First-principles data

compound, space group, system, theory, result
ordered RuGe₀.₅Si₀.₅, P2₁, -, PET-OMat-S (machine-learned potential), min. optical phonon freq. at Γ (imag. as negative) 123.5 cm^-1
Mg₄GeSiO₈, P3m1, -, rigid-ion Morse (force field), min. optical phonon freq. at Γ (imag. as negative) 86.64 cm^-1
BaIn2, P4/nmm, "-4.5% uniaxial strain along [110], other dimensions held", PET-OMAD-S (machine-learned potential), min. optical phonon freq. at Γ (imag. as negative) 49.74 cm^-1
In₄BrClI₂, Cm, at 0.5 GPa, GGA-PBEsol, min. optical phonon freq. at Γ (imag. as negative) 23.44 cm^-1
NaAuSe, P4/nmm, -, PET-MAD-S 1.6+D3(BJ) (machine-learned potential), min. optical phonon freq. at Γ (imag. as negative) -64.02 cm^-1
HfZr4O10, I4/m, "+1.5% biaxial strain in the (100) plane, other dimensions held", SevenNet-l3i5 (machine-learned potential), min. optical phonon freq. at Γ (imag. as negative) -36.10 cm^-1
ordered Hf₀.₂₅Ti₀.₇₅O₂, P2, -, GGA-PBE, min. optical phonon freq. at Γ (imag. as negative) 106.1 cm^-1; mean electronic dielectric constant ε∞ 6.593; zero-frequency electronic refractive index (directional average) 2.568
Co₂FeIn, P4/mmm, -, MACE-MPA-0 (machine-learned potential), min. optical phonon freq. at Γ (imag. as negative) 130.8 cm^-1
KIF₂, R-3m, -, GGA-PBEsol, min. optical phonon freq. at Γ (imag. as negative) -30.89 cm^-1
NiIn₂O₄, I4/mmm, -, PET-OMat-S (machine-learned potential), min. optical phonon freq. at Γ (imag. as negative) -209.5 cm^-1
InAlAsSb, Pmm2, on the lattice of InAlPSb, GGA-PBEsol, min. optical phonon freq. at Γ (imag. as negative) 44.68 cm^-1
PbZnSSe, P4/mmm, -, PET-OMat-S (machine-learned potential), min. optical phonon freq. at Γ (imag. as negative) -151.4 cm^-1
Al₆P₅As, P3m1, -, GFN1-xTB (tight binding), min. optical phonon freq. at Γ (imag. as negative) 46.96 cm^-1
Sr₃Zr₂SnO₉, P4/mmm, -, GGA-PBE, min. optical phonon freq. at Γ (imag. as negative) -40.54 cm^-1
θ-CuGa2, P4/mmm, +1.5% biaxial strain in the (001) plane, GGA-PBEsol, min. optical phonon freq. at Γ (imag. as negative) 59.14 cm^-1
La₂PbTiO₆, I4/m, -, MACE-MPA-0 (machine-learned potential), min. optical phonon freq. at Γ (imag. as negative) -205.6 cm^-1
TiAl3-type NbGa₃, -, at 10 GPa, GGA-PBEsol, min. optical phonon freq. at Γ (imag. as negative) 102.8 cm^-1
SbNbAs2I2, Imm2, -, PET-OMAD-S (machine-learned potential), min. optical phonon freq. at Γ (imag. as negative) 41.63 cm^-1
2H-GaP, -, -, DFT-LDA, min. optical phonon freq. at Γ (imag. as negative) 74.18 cm^-1
L10 FePt, P4/mmm, +1.6% biaxial strain in the (001) plane, MEAM (force field), min. optical phonon freq. at Γ (imag. as negative) 182.6 cm^-1
InAl₂PAs₂, Imm2, +1.2% biaxial strain in the (010) plane, GGA-PBE, min. optical phonon freq. at Γ (imag. as negative) 76.32 cm^-1
HfTi₂N₃, C2/m, -, PET-OMat-S (machine-learned potential), min. optical phonon freq. at Γ (imag. as negative) 116.1 cm^-1
TiRuNi₂Si₈, P2/m, -, PET-OMat-S (machine-learned potential), min. optical phonon freq. at Γ (imag. as negative) -79.17 cm^-1
NaInBr₄, P3m1, "-1.5% uniaxial strain along [11-20], other dimensions held", PBE+D3(BJ), min. optical phonon freq. at Γ (imag. as negative) 33.27 cm^-1
Sb₂Te₃, R-3m, at 6 GPa, PBE+D3, min. optical phonon freq. at Γ (imag. as negative) 68.65 cm^-1
ZrPI, -, "sheet, +1% biaxial strain in its plane", GGA-PBEsol, min. optical phonon freq. at Γ (imag. as negative) 88.24 cm^-1
CuPt-ordered Ga₀.₅Al₀.₅As, R3m, +3% uniaxial strain along [0001], GGA-PBE, min. optical phonon freq. at Γ (imag. as negative) 68.92 cm^-1
Cd₃Hg₂S₄Se, R3m, -, revPBE+D3(BJ), min. optical phonon freq. at Γ (imag. as negative) 14.92 cm^-1
P2TaOsO8, I-4, -, SevenNet-0 (machine-learned potential), min. optical phonon freq. at Γ (imag. as negative) -59.03 cm^-1
AgAl, P-6m2, "+2.4% biaxial strain in the (0001) plane, other dimensions held", GGA-PBE, min. optical phonon freq. at Γ (imag. as negative) 119.5 cm^-1
Hf3TaSi8, C222, -, PET-OMat-S (machine-learned potential), min. optical phonon freq. at Γ (imag. as negative) 115.5 cm^-1
ordered Mg₀.₅Zn₀.₅O, Pmn2₁, -0.8% uniaxial strain along [001], GGA-PBE, min. optical phonon freq. at Γ (imag. as negative) 77.58 cm^-1